Formula	System	Functional	Remark	Equilibrium charge state at E_F = E_VBM of monolayer WSe2 [e]	q_stable (E_F = E_CBM of monolayer WSe2) [e]
an O vacancy with added 2 H near the interface of amorphous HfO2 on monolayer WSe2	2.0 Å into the amorphous HfO2 from interface 1	HISS	one site in one model; shallow levels aren't counted; the passivant doesn't stay bonded at the defect; a nearby site is lower; a lower state of another sort isn't counted	4	0.00